Computed values

compound & space group & case & method & result \\
\hline
Sr2TiTaO6 & P4/mmm, #123 & shear strain of +3% between the [110] and [001] directions & PET-OMat-S (machine-learned potential) & total energy per atom referenced to zero strain 2.808 meV/atom; shear component of the stress tensor 2.309 GPa \\
ordered In0.5Ga0.5N & Cm, #8 & ε_[100] = +1.5%, uniaxial & PET-OMat-S (machine-learned potential) & total energy per atom referenced to zero strain 1.902 meV/atom; uniaxial stress (+ tensile, − compressive) 2.875 GPa \\
MnFe2Ni3 & Pmmm & -2.4% biaxial strain in the (100) plane & PET-OMat-S (machine-learned potential) & total energy per atom referenced to zero strain 13.40 meV/atom; mean in-plane stress σ_∥ (positive = tensile) -8.220 GPa \\
Ruddlesden-Popper Sr2HfO4 & I4/mmm, #139 & biaxial ε_∥ = +0.8%, (100) plane & DFT (PBE) & total energy per atom referenced to zero strain 1.558 meV/atom; mean in-plane stress σ_∥ (positive = tensile) 2.198 GPa \\
cubic sodium monosulfide & - & biaxial ε_∥ = +0.5%, (001) plane & PBE+D3(BJ) & total energy per atom referenced to zero strain 0.137 meV/atom; mean in-plane stress σ_∥ (positive = tensile) 0.319 GPa \\
cadmium tetraphosphide & P2_1/c, #14 & ε_[001] = +1.5%, uniaxial & DFT (PBEsol) & total energy per atom referenced to zero strain 1.315 meV/atom; uniaxial stress (+ tensile, − compressive) 1.445 GPa \\
ordered Cd0.5Zn0.5S0.125Te0.875 & Cm, #8 & biaxial ε_∥ = +2%, (100) plane & MACE-MPA-0+D3(BJ) (machine-learned potential) & total energy per atom referenced to zero strain 4.005 meV/atom; mean in-plane stress σ_∥ (positive = tensile) 1.037 GPa \\
ordered Sr0.5Ca0.5RuO3 & I-42m, #121 & ε_[100] = +1.5%, uniaxial & SevenNet-l3i5 (machine-learned potential) & total energy per atom referenced to zero strain 1.170 meV/atom; uniaxial stress (+ tensile, − compressive) 2.039 GPa \\
ordered Ge2.5Si0.5N4 & R-3m, #166 & biaxial ε_∥ = +2%, (0001) plane & PET-OMat-S+D3(BJ) (machine-learned potential) & total energy per atom referenced to zero strain 13.62 meV/atom; mean in-plane stress σ_∥ (positive = tensile) 10.63 GPa \\
ordered Sc0.6Al0.4N & C2/m, #12 & biaxial ε_∥ = -1.5%, (100) plane & DFT (PBEsol) & total energy per atom referenced to zero strain 7.442 meV/atom; mean in-plane stress σ_∥ (positive = tensile) -7.800 GPa \\
InGa2AlP4 & Pm & +1% biaxial strain in the (010) plane & DFT (PBEsol) & total energy per atom referenced to zero strain 2.221 meV/atom; mean in-plane stress σ_∥ (positive = tensile) 1.610 GPa \\
A15 Nb3Sb & - & biaxial ε_∥ = -2.4%, (001) plane & DFT (LDA) & total energy per atom referenced to zero strain 26.87 meV/atom; mean in-plane stress σ_∥ (positive = tensile) -10.57 GPa \\